First-principles data

[HSE06 + Boltzmann transport with a constant mean free path] AgMo₆Te₆ (space group C2/m, monoclinic), r²SCAN geometry, b < c < a setting (remark: the same calculation in r2SCAN missed its lab check; without dispersion, so weakly bound layers or chains may lie too far apart; the mean Hall coefficient's sign depends on the scattering that is assumed; so anisotropic that a polycrystal's value can lie far from the mean): apparent carrier density from the size of the mean Hall coefficient at 295 K = 0.511 ×10²² cm⁻³, Hall mobility at 295 K per nm of mean free path = 1.63 cm²/(V s)
[PBEsol ΔSCF on r2SCAN geometries] monoclinic HfO₂(010) sandwiched between TiN(001) electrodes with an excess of 3.7 O atoms/nm², O atom (bonded to 3 Hf at 2.07 to 2.27 Å; 2.3 Å from the defect's centre; 4.7 Å into the monoclinic HfO2(010) from the electrode's outer plane) at an O vacancy (4.3 Å into the monoclinic HfO2(010) from the electrode's outer plane) in a stack (remark: atoms' shifts narrowly missed their lab check; one small model of the interface; includes a wider rearrangement of the stack): core-level O 1s binding-energy shift (relative to the same atom without the defect) = -0.04 eV, initial-state part of the O 1s shift (relative to the same atom without the defect) = 0.11 eV, final-state (screening) part of the O 1s shift (relative to the same atom without the defect) = -0.15 eV
[optB88-vdW//rev-vdW-DF2] reaction Ir(cod)Cp(g) + 5/4 CH3CH(CH3)OH(g) → Ir(s) + 13/8 cod(g) + 5/4 CH3C(CH2)OH(g), cod: 1,5-cyclooctadiene (remark: this method missed its lab check, putting depositions too far uphill): electronic reaction energy = 0.36 eV, reaction free energy with each gas at 1 bar (200 °C) = -0.27 eV, reaction free energy with each gas at 1 bar (300 °C) = -0.40 eV, reaction free energy with each gas at 1 bar (400 °C) = -0.53 eV
[DFT-r2SCAN] amorphous In-Ga-Zn oxide (In:Ga:Zn = 3:1:1), O atom (bonded to 2 In and 1 Ga at 1.83 to 2.15 Å), defect-free, quenched sample 4 (remark: such values missed their lab check; a learned potential made the glass): quadrupole coupling C_Q of ¹⁷O = 4.82 MHz, field-gradient asymmetry η = 0.79
[rev-vdW-DF2] reaction SiOCH3* → CH3O* + Si* on Si-terminated HfSi(210) (axes b < c < a) (remark: this method missed its lab check): activation barrier from the adsorbed reactant = 0.44 eV
[DFT-r2SCAN] trivalent silicon defect bonded to three carbon atoms near the interface of SiO₂ on the polar faces of 4H-SiC, 0.8 Å into the 4H-SiC from interface 1, the Si face, (0001), of 4H-SiC against SiO2, total charge 0, reaction: Si-H + H2O → Si-OH + H2 (remark: one path at one site in one model; only H's modes are counted; not checked against measurements): zero-point correction to the forward barrier (with hydrogen) = -0.173 eV, zero-point correction to the forward barrier (with deuterium) = -0.122 eV, zero-point correction to the reverse barrier (with hydrogen) = 0.045 eV, zero-point correction to the reverse barrier (with deuterium) = 0.032 eV, zero-point correction to the reaction energy (with hydrogen) = -0.218 eV, zero-point correction to the reaction energy (with deuterium) = -0.154 eV
[HSE06 ΔSCF on r2SCAN+rVV10 geometries] bare GaAs (110) substrate, C atom (in C2H6N; bonded to 3 H and N; one of 2 alike) of the adsorbed product of the step SiMe3(NMe2) → SiMe3* + NMe2*, θ = 0.74 nm⁻² (remark: not checked against measurements; the product may have lower forms): core-level C 1s binding-energy shift (relative to C bonded to 3 H and N in gaseous SiMe3(NMe2)) = -1.48 eV
[transition-state theory on r2SCAN+rVV10] OH-terminated amorphous Al₂O₃ (7.2 OH nm⁻²), reaction O-H* + Ru(tmm)(CO)3 → O-Ru(CO)3(tmm·H)* (Ru(tmm)(CO)3 = tricarbonyl(trimethylenemethane)ruthenium) at a full inhibitor layer of ethanol (bound by EtOH + OH* → C2H5O* + H2O; 5.4 per nm²), surface cell area 1.11 nm², p = 10 Pa (remark: not checked against measurements; from a constrained structure, not a true saddle; one patch of a glass that a learned potential made; the slab has a lower form; with estimated vibrations): log10 of the prefactor of the reaction from the adsorbed state in s⁻¹ (250 °C) = 12.0, log10 of the rate constant of the reaction from the adsorbed state in s⁻¹ (250 °C) = -30.5